First-principles data

With r2SCAN, we obtain for HgReF6 in R-3, rhombohedral a cell volume per atom of 14.8 Å³/atom.
Calculations on OsN2F3 in C2/c with r2SCAN yield a volumetric mass density of 5.40 g/cm3 and a cohesive energy E_c of 4.47 eV atom⁻¹.